* α-cristobalite SiO2(101) with 4.9 single Si-OH groups per nm², etch step (*O)3Si(OH) + HF(g) + NH3(g) → (*O)2SiF(OH) + *OH + NH3(g) (HF breaking the Si-O back bond, with NH3 as the proton's relay), cell area 1.63 nm²: r2SCAN+rVV10 (remark: a proton is already shared or passed in the adsorbed state; other bonds change too) zero-point correction to the co-adsorption energy of both molecules before reaction 0.27 eV
* short-circuited TiN(111)/Hf0.5Zr0.5O2(001)/TiN(111) capacitor with a polar Pca2_1 film and Ti-terminated electrodes, 8 cation planes thick, ordered alloy, rock-salt TiN strained to fit the film, abrupt single-domain model, polarization counted from cubic fluorite, polarized from bottom to top, with one added H atom between cation planes 1 and 2 from the bottom, one per 79 Å², neutral cell, planes counted from the interface that the polarization points away from: r2SCAN+rVV10 (remark: not checked against measurements; the defect may be spread over several sites; the film became distorted at an interface) defect-induced band shift relative to the Fermi level in cation plane 1 0.10 eV, defect-induced band shift relative to the Fermi level in cation plane 2 0.00 eV, defect-induced band shift relative to the Fermi level in cation plane 3 0.05 eV, defect-induced band shift relative to the Fermi level in cation plane 4 0.04 eV, defect-induced band shift relative to the Fermi level in cation plane 5 0.03 eV, defect-induced band shift relative to the Fermi level in cation plane 6 0.01 eV
* the reactant complex of the gas-phase protolysis SiH2FN(CH3)2 + HF → SiHF2N(CH3)2 + H2, singlet: PBE0-D3(BJ)//ωB97X-D3(BJ) (remark: not checked against measurements) enthalpy at 298 K relative to the separated reactants -33.1 kJ/mol
* the gas-phase ligand exchange SiBr4 + TiCl4 → SiBr3Cl + TiBrCl3: PW6B95-D3(BJ)//ωB97X-D3(BJ) (remark: not checked against measurements) reaction enthalpy at 298 K -6.2 kJ/mol
* amorphous In-Ga-Zn oxide (In:Ga:Zn = 2:1:3), O atom (bonded to 1 In, 1 Ga and 1 Zn; 2.57 Å from the defect) at an O vacancy holding one H (charge -1; as H on metal; the missing O was bonded to 2 In and 1 Ga; nearest metals In at 1.9 Å, Ga at 1.9 Å, In at 2.4 Å, Zn at 2.6 Å and Zn at 3.3 Å): LAK on r2SCAN geometries (remark: such values missed their lab check; a learned potential made the glass; it may ionize in a larger cell; metals trap two of the electrons, and in HSE06 such forms are almost never as stable as charge +1) quadrupole coupling C_Q of ¹⁷O 4.13 MHz
* amorphous In-Ga-Zn oxide (In:Ga:Zn = 3:1:2), mean spectrum of 8 random O atoms, defect-free, quenched sample 6, 1 eV broadening, energy scale calibrated to ZnO's measured peak: r2SCAN with half a core hole (remark: such values missed their lab check; a learned potential made the glass) onset of the O K-edge absorption (where the cross-section reaches 0.25 Mb) 531.72 eV, centroid of the O K-edge absorption (over 528 to 548 eV) 538.67 eV, peak energy of the O K-edge absorption (the only peak) 535.1 eV
* gaseous ZnHF, name: fluorohydridozinc: G0W0@ωB97X-D3(BJ)//ωB97X-D3(BJ) (remark: not checked against measurements) binding energy of occupied level 2 (counted from the highest, with levels of like energy grouped) 13.5 eV, binding energy of occupied level 3 (counted from the highest, with levels of like energy grouped) 14.2 eV, binding energy of occupied level 4 (counted from the highest, with levels of like energy grouped) 18.4 eV, binding energy of occupied level 5 (counted from the highest, with levels of like energy grouped) 18.6 eV, binding energy of occupied level 6 (counted from the highest, with levels of like energy grouped) 34.6 eV
* amorphous In-Ga-O with In:Ga = 3:1, O atom (bonded to 4 In; 2.98 Å from the defect) at interstitial H (charge +1; as a hydroxyl; nearest metals Ga at 2.4 Å, In at 2.6 Å, In at 2.7 Å, In at 2.8 Å and In at 3.1 Å): HSE06 on r2SCAN geometries (remark: such values missed their lab check; a learned potential made the glass) quadrupole coupling C_Q of ¹⁷O 2.91 MHz
* S substituting for Si at the coincidence interface of tetragonal MoSi2(110) with Ti(0001), 0.71 nm² of interface per solute atom, supercell with 4:9 surface cells, rotation angle 0.1°, in-plane strains in Ti of 2.8% and 2.5%: RPBE (remark: not checked against measurements; an idealized interface, with no sites tried inside the Ti; a lower structure may exist; a lower, rearranged form isn't counted) segregation energy from a substitutional site in bulk MoSi2 (negative if bound) (most stable site) -1.53 eV
* rutile tin dioxide in P42/mnm, tetragonal, Ir dopant on a Sn site, charge +2, spin 1/2, about D2h symmetry, nucleus: Sn with 6 O at 2.04 to 2.16 Å, 3.75 Å from the atom with the most spin, mean of 4 alike: PBEsol on HSE06 geometries net spin on the atom (in its Voronoi cell) 0.000 electrons
* amorphous In-Ga-Zn-O (In:Ga:Zn = 1:4:1), O atom (neighbours Ga at 1.80 Å (which has 4 O), Ga at 1.85 Å (4 O), Ga at 1.93 Å (5 O)), quenched structure 7, no defects, broadening of 1 eV, energy axis shifted so the ZnO peak matches experiment: LAK with a full core hole on r2SCAN geometries (remark: not checked against measurements; a learned potential made the glass) peak cross-section of the O K-edge absorption (1st of 2 peaks) 1.36 Mb, peak cross-section of the O K-edge absorption (2nd of 2 peaks) 0.48 Mb
* interstitial oxygen just below the Co/Si-terminated (100) surface of CoSi, weakest-bound O at 5.1 atoms/nm² (4/cell), most stable site at 2.15–4.3 Å depth, others still adsorbed: BEEF-vdW on rescaled rev-vdW-DF2 geometries (remark: the same calculation in rev-vdW-DF2 missed its lab check on pure metals) energy relative to O on the surface 3.07 eV
* Si(110) with a monolayer of H (one on each outermost Si atom), etch step F2(g) → F (on the site's neighbour Si) + F (on the site's own Si), with the surface's Si-Si (the named bond) parted (the first reaction of F2 near the Si-Si chain bond of (*Si)(*SiH)2SiH), in-plane cell area of 1.25 nm²: r2SCAN+rVV10 change in the cell's outward dipole (with the products adsorbed, from the surface before the step) -0.11 e Å
* luzonite AlGa3As4 in P-43m, cubic, Sr dopant on an Al site, alloy with an ordered atomic arrangement: DD-RSH-CAM (remark: a lower state may be missing; this method missed its lab check) lowest stable charge -1 e
* wurtzite gallium nitride in P63mc, hexagonal, complex formed by a Mn dopant on a Ga site and a N self-interstitial, most stable geometry for each charge state: r2SCAN meta-GGA (remark: not checked against measurements) transition level above valence band (+1/0) 0.69 eV, pressure coefficient of the transition level's height above the valence band (+1/0) 3 meV/GPa, pressure coefficient of the transition level's depth below the conduction band (+1/0) 33 meV/GPa
* SiH2CH3_ad on the Si termination of tetragonal MoSi2(112) already bearing I adatoms at an areal density of 5.6 nm⁻², A = 1.24 nm²: rev-vdW-DF2 (remark: the layer rearranges into a higher form than its reference, and a lower one may exist; the search may have missed a lower arrangement of the layer) net Bader charge on the adsorbate -0.25 e, work function change on adsorption -0.16 eV, highest harmonic wavenumber of the adsorbate 3035 cm-1
* alpha-alumina, complex formed by a Cl dopant on an O site and a Ge dopant on an Al site, charge -1, spin 1/2, about C1 symmetry, nucleus: Al with 6 O at 1.87 to 2.06 Å, 2.82 Å from the atom with the most spin: HSE06 hybrid DFT (remark: the isotropic part lacks core polarization) isotropic ²⁷Al hyperfine coupling a 45.8 MHz, axial ²⁷Al hyperfine coupling b (A∥ = a + 2b) 5.72 MHz
* gas-phase protolysis Si(CH3)3(N(CH3)2) + CH3CH2OH → Si(CH3)2(N(CH3)2)(OCH2CH3) + CH4: ωB97X-D3(BJ) reaction entropy at 298 K and 1 bar -28.4 J/(mol K), zero-point contribution to the reaction enthalpy -1.7 kJ/mol
* 4H-SiC(0001) with one H on each top Si atom, after adsorbing 3.1 HCl per nm², reaction HCl(g) → HCl(surface, split or whole), cell area 0.98 nm²: HSE06//r2SCAN+rVV10 (remark: r2SCAN+rVV10 missed its lab check on metals; a rebuilt layer, which a real surface needn't reach; on the hexagonally stacked one of this polytype's two terraces) mean reaction energy (from zero up to this coverage) -0.40 eV, mean reaction energy (from 2.0 per nm² up to this coverage) -0.49 eV
* bare TiN(100), O atom (in C4H10O3P; bonded to H and P) of reacted BuPO3H2 (split into C4H10O3P (on Ti) and H (on Ti)), coverage 0.56 per nm²: RPBE ΔSCF on r2SCAN+rVV10 geometries (remark: its lab check passed, but had no case like this; other products may be lower; the hole is probably overscreened in this small cell) core-level O 1s binding energy (from the Fermi level, calibrated to one measured line) 532.35 eV
* polar orthorhombic (Pca21) ZrO2 with uncompensated vacancies on 1.56% of the O sites, (001) film at 0% biaxial strain, Zr32O63 cell, uniform polarization reversal with oxygen crossing the cation planes, through Pbcm: r2SCAN+rVV10 volume per cation site (at the transition state) 32.82 Å³, calculated band gap (at the transition state) 1.97 eV
* RuO4 on wurtzite ZnO(0001) hydroxylated with 5.6 bridging OH per square nanometre, undissociated, 0.92 molecules/nm²: r2SCAN+rVV10 (remark: the gap nearly closes, so it's sensitive to the cell and method; the slab has an unscreened polarization field; a bond of the surface opens) net Bader charge on the adsorbate -0.77 e, vacuum level shift on adsorption 1.13 eV, magnitude of the adsorbate's Hirshfeld spin moment 0.73 μB
* initially bare CoSi2(111), ending in a Si-Co-Si trilayer, after adsorbing 12.8 O per nm², reaction O(g) → O(surface), 1.10 nm² cell: rev-vdW-DF2//r2SCAN+rVV10 (remark: not checked against measurements; a rebuilt layer, which a real surface needn't reach) mean reaction energy (from zero up to this coverage) -7.02 eV
* C_O with added H near the a-HfO2/a-In3GaZn2O8 interface, at a depth of 0.5 Å in amorphous In3GaZn2O8 from interface 1: HSE06 hybrid DFT (remark: one site in one model; a metastable level; the glass itself may hold the carrier; the passivant doesn't stay bonded at the defect; includes a wider rearrangement of the stack; this method missed its lab check) transition level above valence band of amorphous In3GaZn2O8 (+4/+3) 1.52 eV